Computed values

Q: What does HSE06+D3 give for Ga2Si4O11 (P-1)?
A: The average electron effective mass is 0.50 m₀.

Q: What does DFT (LDA) give for GdZn2SiGe (P4/nmm)?
A: The total magnetic moment per atom is 1.38 Bohr magnetons per atom.

Task: estimate the MACE-MPA-0 (machine-learned potential) result for Fe$_{2}$Co$_{2}$Pd$_{3}$ (R3m) (ε$_{biax}$ = +2.4% in the (0001) plane).
Answer: mean atomic volume 13.9 Å³ per atom

Task: estimate the hybrid DFT (HSE06) result for Sn$_{9}$Ge$_{3}$Si$_{8}$ (C2) (under uniaxial strain of +1% in the [001] direction).
Answer: calculated minimum vertical band gap 0.416 eV